r2SCAN+rVV10 run on LaYSe₃ [Pnma, No. 62] finished: density = 5.57 g/cm³, energy above competing phases = 8 meV/atom, cohesive energy = 5.61 eV/atom
DFT (r2SCAN) run on AcAl₂N₃ [Cmc2₁, No. 36] finished: density = 6.57 g/cm³, energy above competing phases = 36 meV/atom, cohesive energy = 5.69 eV/atom
r2SCAN+U+rVV10 run on Ni₅O₆ [Cm, No. 8] finished: density = 6.47 g/cm³, energy above competing phases = 78 meV/atom
DFT (r2SCAN) run on Mg₂FeTi₃N₆ [Imma, No. 74] finished: density = 4.79 g/cm³, energy above competing phases = 48 meV/atom, cohesive energy = 5.59 eV/atom, states at Fermi level = 0.17 per eV per atom